N_2O≡Si• dangling bond with added S, near the Si4O5N2/Si(001) interface, a-Si4O5N2 side of interface 1, d = 4.1 Å; HSE06 (remark: one site in one model; shallow levels aren't counted; a lower structure may be missing; the passivant also bonds to other atoms; its rebonding leaves an atom further out short of a bond); q(EF = E_VBM), Si 1 e; stable charge state at the Si CBM -1 e
O vacancy with added H near the interface of HfO2/SiO2 on Si(001) (model 2), top interface SiO2/Si(001), no. 1, 0.0 Å on the Si side; HISS (remark: one site in one model; shallow levels aren't counted); q(EF = E_VBM), Si 1 e; stable charge state at the Si CBM -1 e